Computed values

compound; space group; method; average volume per atom [Å^3/atom]
NiTl2O4; Ima2, #46; r²SCAN+U; 14
PtRhYCa; F-43m, #216; r2SCAN; 20
SnY3B; Pm-3m, #221; r2SCAN; 25
AgPt3Sr2Sb4; P-4m2, #115; r2SCAN; 24
InGa5I6; C2/m; r²SCAN+rVV10; 35
Ba2LaS3; C2/m; r²SCAN+rVV10; 30
AlY; Pbcm, #57; r2SCAN; 24
Rh3FeLi2O8; R-3m, #166; r²SCAN+U; 11